Simulation summary

Within TASK on r²SCAN+rVV10 geometries, Ta-substituted 2H-MoS₂ (P63/mmc, 2% of Mo replaced, N_Ta = 3.7×10²⁰ cm⁻³) (periodically doped bulk layered solid, neutral dopants, cell held at the pristine r2SCAN+rVV10 size and shape, no spin-orbit interaction) (remark: not checked against measurements) is found to have an energy of the conduction valley at K relative to the valley between Γ and K (undoped host) of -0.072 eV and a change on doping in the energy of the conduction valley at K relative to the valley between Γ and K of 0.009 eV.